amorphous Ge8S65Te27 | r²SCAN (remark: a learned potential made the glass) | static dielectric constant 10.7